According to GGA-PBEsol, monoclinic Bi₄S₅Se (C2/m, no. 12) has a shear modulus (Hill average) of 16.46 GPa, a Young's modulus (Hill average) of 40.95 GPa, a Poisson's ratio (Hill average) of 0.244, a longitudinal speed of sound in a polycrystal of 2.766 km/s and a transverse speed of sound in a polycrystal of 1.610 km/s.